Calculated properties

| formula | space group | case | functional | remark | result | experimental value |
|---|---|---|---|---|---|---|
| AgNCO | P21/m, no. 11 | - | HSE | - | computed widest gap near the Fermi level 4.445 eV; computed gap between filled and empty levels 4.445 eV | - |
| CoNiSi | Pnma | (001) surface, 14.0 Å film | HISS | - | work function 4.76 eV | - |
| WMoS2Te2 | Pm, no. 6 | - | rev-vdW-DF2 | - | lowest optical phonon at the zone centre (negative if imaginary) 98.24 cm⁻¹ | - |
| LaYCu2O2Te2 | P4mm | - | GW (G0W0 from HSE06) | - | computed widest gap near the Fermi level 2.104 eV; computed gap between filled and empty levels 2.104 eV | - |
| WOF3 | Cmcm, no. 63 | - | HSEsol | - | computed band gap 0.00 eV | - |
| Sc5RhPd4 | P4/mmm, no. 123 | - | SevenNet-0 (machine-learned potential) | - | formation energy -0.94 eV/atom | - |
| Sr2Pb4TeSe5 | C2/m, no. 12 | - | GLLB-SC | - | computed band gap 1.96 eV | - |
| Fe2CoNi3 (10-10) | P-3m1, no. 164 | 4.3 Å thin film | GGA-PBEsol | - | magnetic moment 1.58 μB/atom | - |
| La2Pd2Au3 | C2/m, no. 12 | neutral Pd_Au defect (12-fold site), 28-atom simulation cell | r²SCAN | - | density of states within about 0.4 eV of the Fermi level 0.445 states/eV per atom | - |
| ScPdP (010) | Pnma, no. 62 | 7.6 Å thin film | HISS | doubtful: it includes the strain energy of another functional's geometry | surface energy 1.80 J/m2 | - |
| CsLiZrF6 (11-20) | P312, no. 149 | 5.5 Å thin film | r²SCAN | - | surface energy 0.22 J/m2 | - |
| scheelite-type scandium vanadate | I41/a, no. 88 | Cd_V defect, 1 of 4 replaced | PBEsol+U | - | net spin moment of the cell 0.999 μB; largest spin moment on one atom 0.555 μB | - |
| Sn3TeSe8 | R-3m | sheet, 2 layers | rVV10 | - | ionization potential 5.81 eV | - |
| BeCu2GeTe4 | I-4, no. 82 | neutral F_i defect, 40-atom simulation cell, with respect to the elemental phases | HSE | doubtful: it includes the strain energy of another functional's geometry | formation energy -2.17 eV | - |
| johachidolite (CaAlB3O7) | - | neutral V_Ca defect, 48-atom simulation cell, with respect to the elemental phases | HSE | doubtful: it includes the strain energy of another functional's geometry | formation energy 11.98 eV | - |
| europium oxyfluoride (0001) | R-3m, no. 166 | 6.4 Å thin film | BEEF-vdW | - | density of states within about 0.2 eV of the Fermi level 1.800 states/eV per atom; spin polarisation near the Fermi level 100 %; largest spin moment on one atom 6.086 μB | - |
| AgInSe2 | R-3m | - | GGA-PBEsol | - | lattice constant a 3.939 Å; lattice constant c 19.36 Å | a = 3.947, c = 19.884 Å (α-NaFeO2 type, 300 K, metastable high-pressure phase at 1 bar) |
| U2SbN2 | I4/mmm | - | HSE | - | density of states within about 0.2 eV of the Fermi level 0.424 states/eV per atom; spin polarisation near the Fermi level 83.39 %; largest spin moment on one atom 1.303 μB | - |
| Co2PtNi2 (110) | I4/mmm, no. 139 | 7.3 Å thin film | HSE03 | doubtful: the run may have ended in a false, metastable or unconverged electronic or spin state | density of states within about 0.2 eV of the Fermi level 0.225 states/eV per atom; spin polarisation near the Fermi level 17.83 %; largest spin moment on one atom 2.307 μB | - |
| Y6ZnSe5 (010) | C2/m, no. 12 | 12.1 Å thin film | vdW-DF2 | - | work function 3.27 eV | - |
| PbClI | P3m1 | sheet, 4 layers | vdW-DF-cx | doubtful | electron affinity 3.55 eV | - |
| MgY2Cd4 | C2/m, no. 12 | - | PET-MAD-S 1.6 (machine-learned potential) | - | bulk modulus 56 GPa | - |
| Ti6Co2NiPd3 | Cmmm | - | HSE | - | computed band gap 0.00 eV | - |
| AgSeF5 | Cc, no. 9 | - | SCAN0 | - | computed widest gap near the Fermi level 5.854 eV; computed gap between filled and empty levels 5.854 eV | - |